V2MnPd6 in C2/m, (001) surface, 7.7 Å film by DFT-r2SCAN → surface energy 1.69 J/m²
Cd2ZnSeTe2 in Cm, (010) surface, 8.8 Å film by DFT-r2SCAN → surface energy 0.29 J/m²
FeCoNi3 in I4mm, (100) surface, 4.9 Å film by DFT-HSE06 (remark: doubtful: it includes the strain energy of another functional's geometry) → surface energy 1.87 J/m²
Al3Fe2 in I4/mmm, No. 139, (001) slab, 14.2-Å-thick slab by WC (remark: doubtful: it includes the strain energy of another functional's geometry) → surface energy 1.36 J/m²
Cd3STe2 in Imm2, No. 44, (010) slab, 13.3-Å-thick slab by Stillinger-Weber (force field) → surface energy 0.62 J/m²
Cu3Pd in P63/mmc, No. 194, (0001) slab, 8.4-Å-thick slab by DFT-r2SCAN → surface energy 1.55 J/m²
Ba6O5F in C2/m, (010) surface, 11.6 Å film by optB88-vdW (remark: doubtful: it includes the strain energy of another functional's geometry) → surface energy 1.30 J/m²
ZrGe in Pnma, (110) surface, 5.1 Å film by DFT-PBEsol → surface energy 1.65 J/m²
SnSrO3 in R-3c, No. 167, (11-20) slab, 11.5-Å-thick slab by DFT-HSE06 → surface energy 1.24 J/m²
Cu2UGe2 in I4/mmm, No. 139, (100) slab, 7.9-Å-thick slab by CHGNet 0.3.0 (machine-learned potential) → surface energy 0.91 J/m²
BiAgRb2Cl6 in I4/m, No. 87, (100) slab, 11.0-Å-thick slab by DFT (LDA) (remark: doubtful: it includes the strain energy of another functional's geometry) → surface energy 0.30 J/m²
ZnPd2Ba6 in P-31m, No. 162, (11-20) slab, 11.8-Å-thick slab by HISS (remark: doubtful: it includes the strain energy of another functional's geometry) → surface energy 0.44 J/m²
NpAsS in P4/nmm, (100) surface, 7.6 Å film by DFT (LDA) → surface energy 1.47 J/m²
AlAgLa4 in P4/mmm, No. 123, (110) slab, 10.9-Å-thick slab by DFT-HSE06 (remark: doubtful: it includes the strain energy of another functional's geometry) → surface energy 0.72 J/m²
Al5IrFe4 in P4/mmm, No. 123, (110) slab, 4.1-Å-thick slab by DFT-HSE06 (remark: doubtful: it includes the strain energy of another functional's geometry) → surface energy 1.10 J/m²
Ir2Rh in I4/mmm, (101) surface, 10.5 Å film by vdW-DF3-opt2 (remark: doubtful: it includes the strain energy of another functional's geometry) → surface energy 3.03 J/m²